Computed values

Within DFT-LDA, Bi3SbS4Br4 in P1 (remark: doubtful: it includes the strain energy of another functional's geometry) is found to have a ΔE_mix vs. C2/m SbSBr and C2/m BiSBr of -2.077 meV atom⁻¹.
Within DFT-LDA, BiBr4S4Sb3 in #1 (remark: doubtful: it includes the strain energy of another functional's geometry) is found to have a ΔE_mix vs. C2/m SbSBr and C2/m BiSBr of -1.261 meV atom⁻¹.